First-principles data

When the gas-phase reaction GaH2(NiPr2) → GaH + HNiPr2 is calculated with ωB97M-V//PBE0-D3(BJ) (remark: not checked against measurements), the reaction enthalpy ΔHr at T = 298 K is 100.7 kJ mol⁻¹, the Gibbs free energy change of the reaction at 298 K and 1 bar is 54 kJ mol⁻¹, the Gibbs free energy change of the reaction at 500 K and 1 bar is 23 kJ mol⁻¹ and the Gibbs free energy change of the reaction at 700 K and 1 bar is -8 kJ mol⁻¹. We ran r²SCAN on YIr2Si2 [#139] (remark: not checked against measurements) and found that its Ir s contribution to the projected density of states at the Fermi level is 2 %, its percentage Ir p character of the projected density of states at the Fermi level is 4 % and its Ir-d fraction of the projected DOS at the Fermi energy is 33 %. We ran HSE06 on r2SCAN geometries on an O atom (bonded to 2 Ga and 1 Zn; 3.48 Å from the defect) at interstitial H (charge -1; as a hydroxyl; nearest metals Zn at 2.3 Å, Zn at 2.4 Å, Ga at 2.5 Å, In at 2.7 Å and In at 3.0 Å) in amorphous indium gallium zinc oxide with an atomic ratio of In:Ga:Zn = 1:2:1 (remark: such values missed their lab check; a learned potential made the glass; metals trap two of the electrons, and in HSE06 such forms are almost never as stable as charge +1) and found that its ¹⁷O QCC (C_Q) is 5.43 MHz. When monoclinic (P21/c) ZrO2 with Y on 12.5% of the cation sites and compensating vacancies on 3.12% of the O sites, with the dopants clustered on neighbouring sites (unstrained Zr28Y4O62 supercell) is calculated with r2SCAN+rVV10 (remark: not checked against measurements), the bulk modulus (Voigt–Reuss–Hill average) is 189 GPa and the shear modulus G (VRH) is 83 GPa. When a C_Al-Ga_Al pair in sapphire (Al2O3) (charge +1, C1 symmetry, local vibrational mode: the 2nd highest of 3) is calculated with HSE06 at r2SCAN's lattice (remark: its lab check passed, but had no case like this), the harm. freq. is 1438 cm⁻¹. When amorphous indium gallium zinc oxide with an atomic ratio of In:Ga:Zn = 3:2:1 (pristine, quenched model 1) is calculated with HSE06 ΔSCF on r2SCAN geometries (remark: such values missed their lab check; a learned potential made the glass), the Δ[EB(O 1s) − EB(In 3d)] (mean binding energies, relative to crystalline In2O3) is 0.07 eV, the offset of the mean oxygen 1s minus gallium 2p binding-energy difference from the crystalline beta-Ga2O3 value is -0.41 eV and the Δ[EB(O 1s) − EB(Zn 2p)] (mean binding energies, relative to crystalline ZnO) is -0.32 eV. When an O atom (bonded to 1 In and 3 Ga; 3.27 Å from the defect) at an O vacancy (charge +2; the missing O was bonded to 1 In and 2 Ga; nearest metals Ga at 1.7 Å, Ga at 1.9 Å, In at 2.2 Å, In at 3.2 Å and Ga at 3.5 Å) in a-In-Ga-O (cation ratio In:Ga = 1:2) is calculated with LAK on r2SCAN geometries (remark: such values missed their lab check; a learned potential made the glass), the ¹⁷O QCC (C_Q) is -2.16 MHz. When Sr-doped monoclinic HfO2 (P21/c) with Sr on 3.12% of cation sites and charge-compensating vacancies on 1.56% of O sites (+3% biaxial strain relative to the polar phase's (111) plane, lowest-energy orientation for this phase, one Hf31SrO63 SQS cell) is calculated with r2SCAN+rVV10 (remark: not checked against measurements), the εr^S (static, mean) is 18.5, the strain-clamped static relative permittivity normal to the film, long axis at about 55° and twofold axis at about 55° to the normal, which lies in the obtuse angle is 19.1, the mean optical dielectric constant is 4.64, the smallest eigenvalue of the static εr tensor at zero strain change is 15.3, the middle principal static relative permittivity at fixed strain is 19.4 and the largest eigenvalue of the static dielectric tensor at fixed strain is 20.7.